Simulation summary

Q: What does DFT (PBEsol) give for MgGeN2 (R3m) (at 5 GPa) (remark: doubtful)?
A: The minimum first-shell distance around Ge is 1.765 Å and the longest Ge–neighbour distance in the first coordination sphere is 1.765 Å.

Task: estimate the DFT (PBEsol) result for monoclinic GeSi2 (Cm, monoclinic).
Answer: minimum first-shell distance around Ge 2.391 Å and longest Ge–neighbour distance in the first coordination sphere 2.445 Å

Task: estimate the DFT (PBEsol) result for orthorhombic Si2GeO6 (C222, orthorhombic) (-3% biaxial strain in the (100) plane) (remark: doubtful).
Answer: minimum first-shell distance around Ge 1.741 Å and longest Ge–neighbour distance in the first coordination sphere 1.741 Å

Task: estimate the DFT (LDA) result for monoclinic ordered PtPdGe0.5Si1.5 (Pm, monoclinic).
Answer: minimum first-shell distance around Ge 2.489 Å and longest Ge–neighbour distance in the first coordination sphere 2.869 Å

Task: estimate the DFT (LDA) result for monoclinic Ge8Si7C (Cm, monoclinic).
Answer: minimum first-shell distance around Ge 2.039 Å and longest Ge–neighbour distance in the first coordination sphere 2.458 Å

Q: What does DFT (PBE) give for monoclinic GeSi2N4 (Pm, monoclinic)?
A: The minimum first-shell distance around Ge is 1.821 Å and the longest Ge–neighbour distance in the first coordination sphere is 1.866 Å.

Q: What does DFT (PBEsol) give for monoclinic ordered PtGe0.125Si0.875 (Pm, monoclinic)?
A: The minimum first-shell distance around Ge is 2.489 Å and the longest Ge–neighbour distance in the first coordination sphere is 2.889 Å.

Q: What does DFT (PBEsol) give for monoclinic PtNi3Ge2Si2 (Pm, monoclinic)?
A: The minimum first-shell distance around Ge is 2.369 Å and the longest Ge–neighbour distance in the first coordination sphere is 2.778 Å.

Q: What does DFT (PBE) give for monoclinic ordered Sn1.5Ge0.5SiN4 (Pm, monoclinic)?
A: The minimum first-shell distance around Ge is 1.832 Å and the longest Ge–neighbour distance in the first coordination sphere is 1.878 Å.

Q: What does DFT (PBEsol) give for monoclinic CaZrNi4Ge4 (C2/m, monoclinic)?
A: The minimum first-shell distance around Ge is 2.284 Å and the longest Ge–neighbour distance in the first coordination sphere is 2.462 Å.

Q: What does DFT (PBE) give for monoclinic ordered Sn0.5Si1.5GeC (Cm, monoclinic)?
A: The minimum first-shell distance around Ge is 2.496 Å and the longest Ge–neighbour distance in the first coordination sphere is 3.057 Å.

Q: What does DFT (PBE) give for monoclinic GeCSi10 (Cm, monoclinic)?
A: The minimum first-shell distance around Ge is 2.210 Å and the longest Ge–neighbour distance in the first coordination sphere is 2.454 Å.